{"compound": "amorphous SiO2 with 4.1 OH per nm²", "system": "C atom (in C2H8N, which has no bond to the surface; bonded to 3 H and N; one of 2 alike) of reacted HNMe2 (turned into C2H8N (with H from the slab, with no bond to the surface)), coverage 0.69 per nm²", "method": "HSE06 ΔSCF on r2SCAN+rVV10 geometries", "remark": "its lab check passed, but had no case like this; one small patch, and a learned potential made the glass; the surface is metastable, as it has a lower form; other products may be lower", "core-level C 1s binding energy (from the vacuum level of the adsorbate-free surface, calibrated to one measured line) [eV]": 292.25}